Simulation summary

| Formula | Symmetry | Functional | Calculated band gap Eg [eV] |
|---|---|---|---|
| C26H20B2F8N8Pd | P-1, #2 | HSE | 3.62 |
| TlTiHF6 | P1 | HSE | 4.96 |
| Np2Rh3Ir3 | Pmmm, #47 | r²SCAN | 0.00 |
| NaCu3ZrTe4 | P-43m, #215 | r2SCAN+rVV10 | 1.74 |
| FrRb2Ag3P2 | R-3m | r2SCAN+rVV10 | 1.50 |
| Rb3VTeSe3 | R3m | HSE | 2.06 |
| Na2RhF6 | P42/mnm, #136 | HSE | 2.40 |
| SbSe2 | C2/m | HSE | 1.21 |